With r2SCAN+rVV10//rev-vdW-DF2, we obtain for adsorbed layer of C atoms on Rh(100) (slab cell with a surface area of 1.16 nm²) (remark: the surface itself rearranges) a ΔE_f per adsorbate at 15.5 nm^-2 vs. CH4(g) and H2(g), mean of 1.56 eV.